Computed values

Within r²SCAN+rVV10, a single Co adatom on 3% biaxially tensile-strained Cu(111) (remark: this method missed its lab check on metal adatoms) is found to have an adsorption energy relative to the free atom (negative = bound) of -3.111 eV. a single W adatom on the Ru(0001) surface whose outermost layer is one-quarter Co was studied in PBEsol (remark: the same calculation in r2SCAN+rVV10 missed its lab check on metal adatoms; the added element's arrangement is assumed), where its adsorption energy relative to the free atom (negative = bound) equals -7.671 eV. a single Ru adatom on Pd(1 ML, pseudomorphic)/W(110) was studied in PBEsol (remark: the same calculation in r2SCAN+rVV10 missed its lab check on metal adatoms; the added element's arrangement is assumed), where its adsorption energy relative to the free atom (negative = bound) equals -4.245 eV.